Task: estimate the r2SCAN result for the interstitial Frank partial in InP in F$\bar{4}$3m (partial with b = 1/3⟨111⟩ bounding a (111) stacking fault, ξ ∥ ⟨110⟩, lowest-energy core of those found, dipole supercell with cores 21 Å apart) (remark: not checked against measurements; the cell has little or no gap, so it may not be converged).
Answer: E$_c$ at r$_0$ = b, In/P core average 0.679 eV/Å and average line energy of the In- and P-terminated dislocation cores, sum of core, elastic strain and fault terms 0.855 eV/Å